Simulation summary

We ran vdW-DF3-opt1 on Sr₂P(112̄0) (R3̄m, No. 166) (film thickness 11.1 Å) and found that its N(E) within ~0.2 eV of E_F is 0.410 states/eV per atom. When a sheet of TaW₂S₄Se₂ (Cm, No. 8) (2 layers thick) is calculated with HISS, the N(E) within ~0.2 eV of E_F is 0.245 states/eV per atom. We ran r²SCAN+D3(BJ)-ATM on Hf₃Ti₃GeSi₂ (P6̄2m, No. 189) and found that its N(E) within ~0.2 eV of E_F is 0.488 states/eV per atom. We ran r²SCAN+D3(BJ)-ATM+SOC on TiV₂Ir(110) (F4̄3m, No. 216) (film thickness 6.4 Å) and found that its N(E) within ~0.2 eV of E_F is 1.186 states/eV per atom. When a sheet of HfMoSn₂Se₈ (C2/m, No. 12) (1L) is calculated with rVV10 (remark: not the ground state), the N(E) within ~0.2 eV of E_F is 0.435 states/eV per atom, the spin polarisation in the vicinity of the Fermi level is 35.58 % and the largest atomic spin magnetic moment is 1.198 μ_B. When HfTaAu (P4/nmm, No. 129) is calculated with mBEEF, the N(E) within ~0.2 eV of E_F is 0.793 states/eV per atom. We ran r2SCAN on a sheet of SnTiNb₂S₈ (Cm, No. 8) (2 layers thick) and found that its N(E) within ~0.2 eV of E_F is 0.382 states/eV per atom. When Zr₄RuRh(110) (P4/mmm, No. 123) (film thickness 4.6 Å) is calculated with rMS-RPBEl, the N(E) within ~0.2 eV of E_F is 1.241 states/eV per atom. We ran r²SCAN+SOC on VW (P4/nmm) and found that its N(E) within ~0.2 eV of E_F is 0.868 states/eV per atom and its mean Fermi speed is 4.866 10⁵ m/s. We ran PBEsol on the (11-20) surface of VSnO2 (R-3m) (4.6 Å film) and found that its N(E) within ~0.2 eV of E_F is 0.468 states/eV per atom, its spin polarisation in the vicinity of the Fermi level is 90.85 % and its largest atomic spin magnetic moment is 1.590 μ_B. When Sc₂N(112̄0) (R3̄m, No. 166) (film thickness 4.8 Å) is calculated with r2SCAN, the N(E) within ~0.2 eV of E_F is 1.243 states/eV per atom. We ran r2SCAN on HfZr₂NbN₄(112̄0) (R3m, No. 160) (film thickness 7.9 Å) and found that its N(E) within ~0.2 eV of E_F is 0.416 states/eV per atom. We ran MS-PBEl on a sheet of TaSiTe (P4/nmm, No. 129) (1L) and found that its N(E) within ~0.2 eV of E_F is 0.421 states/eV per atom. We ran PBEsol on a (100) film of NbPd₈ (t_film ≈ 8 Å, surface ∥ parent {110}_cubic, outermost Pd → Ag) and found that its N(E) within ~0.2 eV of E_F is 0.485 states/eV per atom. We ran MS0 on Hf₂InB₂(110) (Cmmm, No. 65) (film thickness 9.1 Å) and found that its N(E) within ~0.2 eV of E_F is 0.366 states/eV per atom. When RuPd5GeSi2 (Amm2) is calculated with HSE06, the N(E) within ~0.2 eV of E_F is 0.342 states/eV per atom. When ZrCu₃ (P6₃/mmc, No. 194) is calculated with GAM, the N(E) within ~0.2 eV of E_F is 0.789 states/eV per atom. When a (001) film of IrGeSe (slab thickness of about 14 Å, indexed in the ordered cell, Se atoms nearest the surface replaced with S) is calculated with r2SCAN, the N(E) within ~0.2 eV of E_F is 0.232 states/eV per atom. When Nb₆MoCr(100) (I4/mmm, No. 139) (film thickness 6.8 Å) is calculated with HSE06 (remark: doubtful: the cells may be in different spin or electronic states, so their differences needn't come from the stated change), the N(E) within ~0.2 eV of E_F is 0.641 states/eV per atom. We ran HSE06 on the (11-20) surface of Co3Ni (R-3m) (3.7 Å film) and found that its N(E) within ~0.2 eV of E_F is 0.118 states/eV per atom, its spin polarisation in the vicinity of the Fermi level is 70.11 % and its largest atomic spin magnetic moment is 2.247 μ_B. When CoNiAl₆(112̄0) (R3m, No. 160) (film thickness 6.9 Å) is calculated with BEEF-vdW, the N(E) within ~0.2 eV of E_F is 0.666 states/eV per atom, the spin polarisation in the vicinity of the Fermi level is -32.94 % and the largest atomic spin magnetic moment is 1.642 μ_B. When CrB-type strontium monogermanide (Cmcm, No. 63) is calculated with vdW-DF3-opt2, the N(E) within ~0.2 eV of E_F is 0.381 states/eV per atom and the mean Fermi speed is 4.303 10⁵ m/s. We ran BEEF-vdW on the (110) surface of Hf3Mn2Pd (P4/mmm) (9.0 Å film) and found that its N(E) within ~0.2 eV of E_F is 1.028 states/eV per atom and its spin polarisation in the vicinity of the Fermi level is -14.41 %. We ran PBEsol on V3WAl2C2 (P3m1) and found that its N(E) within ~0.2 eV of E_F is 0.535 states/eV per atom, its Voigt–Reuss–Hill shear modulus is 139.3 GPa, its aggregate Young's modulus Y (VRH) is 336.7 GPa, its C11 is 365.6 GPa, its C12 is 77.93 GPa and its C13 is 127.5 GPa. When Ag₂Zn₈Ga(001) (C2/m, No. 12) (film thickness 19.0 Å) is calculated with PBEsol, the N(E) within ~0.2 eV of E_F is 0.273 states/eV per atom. When a (110) film of MgYPdAu (thickness ~12 Å, Zn replacing the outermost Au atoms) is calculated with HSE06, the N(E) within ~0.2 eV of E_F is 0.529 states/eV per atom. We ran HSE06 on a (100) film of HfTaSi (about 11 Å thick (on the ordered crystal's own axes), with Zr for the outermost Ta) and found that its N(E) within ~0.2 eV of E_F is 0.540 states/eV per atom. We ran r2SCAN on YNi₂Cu (R3̄m, No. 166) and found that its N(E) within ~0.2 eV of E_F is 0.505 states/eV per atom and its mean Fermi speed is 4.754 10⁵ m/s. When Cu₂ZnO₃(100) (Pmmn, No. 59) (film thickness 5.9 Å) is calculated with r²SCAN+rVV10, the N(E) within ~0.2 eV of E_F is 0.757 states/eV per atom. When Pt₄Ag(101̄1) (R3̄m, No. 166) (film thickness 9.5 Å) is calculated with PBEsol, the N(E) within ~0.2 eV of E_F is 1.369 states/eV per atom. We ran r2SCAN on La₂Ni₂GeSi(112̄0) (P6̄m2, No. 187) (film thickness 8.1 Å) and found that its N(E) within ~0.2 eV of E_F is 1.073 states/eV per atom. When RuCuAl₃(110) (I4mm, No. 107) (film thickness 4.4 Å) is calculated with r²SCAN+rVV10 (remark: doubtful), the N(E) within ~0.2 eV of E_F is 0.461 states/eV per atom.